First-principles data

We ran BLYP on Mo2LuSi2 [I4/mmm, tetragonal] and found that its density of states within about 0.2 eV of the Fermi level is 0.834 states/eV per atom. When GaTi2Ge3 [Amm2, orthorhombic] (+0.8% biaxial strain in the (001) plane) is calculated with HSE (remark: doubtful: the k-mesh, or the interpolation on it, may be too coarse), the density of states within about 0.2 eV of the Fermi level is 0.251 states/eV per atom. We ran GGA-PBEsol on Ru3WGe4 [R3, rhombohedral] and found that its density of states within about 0.2 eV of the Fermi level is 0.696 states/eV per atom, its shear modulus (Hill average) is 82.84 GPa, its Young's modulus (Hill average) is 218.6 GPa, its elastic constant C11 is 331.4 GPa, its elastic constant C12 is 141.6 GPa and its elastic constant C13 is 125.1 GPa. When Ga2Cd3 [P-3m1, trigonal] is calculated with WC, the density of states within about 0.2 eV of the Fermi level is 0.328 states/eV per atom. When MoNb7 [P4/mmm, tetragonal] is calculated with DFT-LDA, the density of states within about 0.2 eV of the Fermi level is 1.251 states/eV per atom. When Hf2ZrB6 [P6/mmm, hexagonal] is calculated with GGA-PBEsol, the density of states within about 0.2 eV of the Fermi level is 0.083 states/eV per atom, the shear modulus (Hill average) is 253.0 GPa, the Young's modulus (Hill average) is 573.6 GPa, the elastic constant C11 is 613.9 GPa, the elastic constant C12 is 64.69 GPa and the elastic constant C13 is 131.1 GPa. When Ag2LiSi [Fm-3m, cubic] is calculated with HSE, the density of states within about 0.2 eV of the Fermi level is 0.210 states/eV per atom and the mean Fermi velocity is 12.69 10⁵ m/s. We ran GGA-PBEsol on ordered Ba2Mg0.5Cd0.5 [P4/mmm, tetragonal] and found that its density of states within about 0.2 eV of the Fermi level is 1.093 states/eV per atom, its shear modulus (Hill average) is 9.88 GPa, its Young's modulus (Hill average) is 24.05 GPa, its elastic constant C11 is 26.70 GPa, its elastic constant C12 is 8.66 GPa and its elastic constant C13 is 9.44 GPa.